First-principles data

[r2SCAN meta-GGA] tetragonal IrCoNi2Al4(100) slab in I4mm, 6.0 Å thick: mean distance to the nearest neighbour = 2.456 Å, distance between the film's outermost nuclei = 4.271 Å, shortest distance between two atoms = 2.388 Å
[r²SCAN+D3(BJ)] trigonal Cd2ZnS2Te(11-20) slab in P3m1, 10.4 Å thick: electron affinity = 3.96 eV
[r2SCAN meta-GGA] orthorhombic ordered Ga0.6Al0.4P in Imm2: calculated smallest direct gap = 2.018 eV
[HSE06 hybrid DFT] chalcopyrite ZnGeAs2 in I-42d, Nb_Ge center, site fraction 1/10: lattice constant a = 5.698 Å, lattice constant c = 11.30 Å, mean distance from the doped site to its 4 nearest neighbours = 2.502 Å, change in volume per atom = 0.720 %